Computed values

Within PBE+D3(BJ), a sheet of NbSSe (R3m) (1 layer) is found to have a formation energy of -0.91 eV per atom.

ZnBa2TeO6 (Fm-3m, no. 225) was studied in PBE, where its formation energy equals -1.81 eV per atom.